Pt₃PdSi₄ in Pm, monoclinic, [001]–[100] shear strain: +1.2%
functional: PBEsol
mean distance to the nearest neighbour: 2.423 Å
shortest distance from Si to its first shell of neighbours: 2.404 Å
longest distance from Si to its first shell of neighbours: 2.848 Å

Nd2AlGaO6 in R-3, -1.5% biaxial strain in the (0001) plane
functional: revTPSS
calculated band gap: 1.41 eV

wurtzite GaP in P6₃mc, hexagonal
functional: PBE
remark: doubtful
static dielectric constant: 12.5
lab value: GaP (cubic, F-43m): static permittivity 11.11

CsCl-type RuTa
functional: revPBE
density of states within about 0.2 eV of the Fermi level: 1.556 states/eV per atom
mean Fermi velocity: 3.341 10⁵ m/s